According to PBEsol+U, CsRbNiO2 (cesium rubidium nickel oxide) (Cmcm) (remark: doubtful: it includes the strain energy of another functional's geometry) has an E_mix (ref. Cs2NiO2 and Rb2NiO2, both I4/mmm) of 6.801 meV/atom.